Computed values

Mg2Zn3O5 in I-4m2 (-3% biaxial strain in the (001) plane) was studied in BLYP, where its calculated band gap equals 1.6 eV. When Zn0.6Mg0.4O (alloy, wurtzite, P63mc) is measured, the optical gap is 4.35 eV (film, 298 K, direct-gap plot, excitonic edge, barrier layer, optical transmittance).
Within HSE06, ordered BaTeSe₀.₅S₀.₅ in P1 (+1.2% (001) biaxial strain) is found to have a longest distance from Ba to its first shell of neighbours of 3.653 Å and a strain normal to the (001) plane of -1.161 %.
Pd₂PtTi in P4/mmm was studied in r²SCAN, where its density of states within about 0.2 eV of the Fermi level equals 0.357 states/eV per atom, its mean Fermi velocity equals 2.650 10⁵ m/s, its Drude plasma energy (mean over directions) equals 2.678 eV, its Drude plasma energy (in the basal plane) equals 2.741 eV, its Drude plasma energy (along c) equals 2.546 eV and its resistivity times mean free path, ρλ (mean over directions) equals 36.11 10⁻¹⁶ Ω m².
B2 MgAu (+0.75% (001) biaxial strain) was studied in HSE12+SOC, where its calculated band gap equals 0.0 eV.
MoSrF₆ in C2/m (+1.5% (100) biaxial strain) was studied in HSE06, where its net magnetic moment equals 0.2 μB per atom.
ordered MgIn₁.₅Ga₀.₅O₄ in R-3m was studied in r²SCAN, where its density equals 5.753 g/cm³, its mean distance to the nearest neighbour equals 2.043 Å, its lattice constant a equals 6.253 Å, its lattice constant c equals 15.11 Å and its mean distance from the Mg site to its 4 nearest neighbours equals 2.024 Å.
Within r²SCAN, ordered Sr₀.₂₅Ca₀.₇₅Ge in Cm is found to have a volume of 26 Å³ per atom.
AlAuZr in F-43m was studied in LDA, where its calculated band gap equals 0.5 eV.
Within r²SCAN, ordered Mg₀.₂Hg₀.₂Zn₀.₆S in R3m (remark: without LO-TO splitting) is found to have a highest zone-center phonon frequency of 393 cm⁻¹.
AlCo₂Cr in Fm-3m (ε_biax = +2% in the (001) plane, all other strains zero) was studied in PET-OMat-S (machine-learned potential) (remark: without LO-TO splitting), where its highest zone-center phonon frequency equals 330 cm⁻¹.
AlCu₄Sc in F-43m was studied in SCAN (remark: doubtful: it includes the strain energy of another functional's geometry), where its formation energy equals -0.4 eV per atom.
Ir₃W₂Nb in P4/mmm was studied in r²SCAN, where its lattice constant a equals 2.791 Å, its lattice constant c equals 11.71 Å, its density equals 18.88 g/cm³ and its mean distance to the nearest neighbour equals 2.739 Å.